crystal & case & functional & remark & result \\
\hline
the reaction Ir(Cp)* → Ir(cyclo[CCHCHCHCH])* + H* on Al/Ir-terminated IrAl(110) & - & rev-vdW-DF2 & this method puts whole depositions too far uphill & ΔE of reaction with adsorbates at infinite separation 0.19 eV \\
[Pt(OH)(H2O)3]+ (solvent: water) & square planar, singlet & ωB97M-V/SMD//B3LYP-D4 with no outer waters & - & partial charge on Pt from IAO population analysis 0.91 e; IAO partial charge of the OH ligand -0.56 e; IAO charge per coordinated H2O (avg.) 0.22 e; max q_IAO(H) 0.454 e \\